We ran PBEsol ΔSCF on r²SCAN+rVV10 geometries on a surface Ru atom (bonded to 9 Ru, and to I and Hf of the adsorbate; 0.1 Å above the adsorbate-free surface's top heavy atom; one of 2 alike) beside intact adsorbed HfI4 on bare Ru(0001) (coverage 0.99 per nm²) (remark: its lab check passed, but had no case like this; partly dissociated, with a bond stretched by over 18%) and found that its Fermi-referenced Ru 3d5/2 XPS binding energy calibrated to a single measured peak is 279.66 eV and its Ru 3d5/2 chemical shift referenced to the substrate's own Ru 3d5/2 line is -0.33 eV.